We ran ωB97M-V/SMD//B3LYP-D4 on the second transition state in the aqueous cleavage of the Ti-N bond of Ti(OH)3-NHTi(OH)3 (a cluster model of the oxidised surface of a nitride of Ti) by HO2⁻ (keeping its O-O bond) (3 further explicit waters, etchant at 1 mol/L, a path on which the metal first binds the new group; at this point: H transfer) and found that its Ti-N WBO (bond to leaving group) is 0.50, its q_IAO(central Ti) is 1.37 e and its q_IAO(leaving N) is -0.96 e.